Simulation summary

We ran rev-vdW-DF2 on Al(CH$_3$)$_3$I(a) + MoO$_2$I(a) → Al(CH$_3$)$_2$I(a) + MoO$_2$(CH$_3$)I(a) on a Mo(111) surface (remark: this method missed its lab check; a pose with a barely broken bond is lower; the path may rise further; only an estimate, as no saddle converged) and found that its ΔE‡ from the separately adsorbed reactants is 1.10 eV.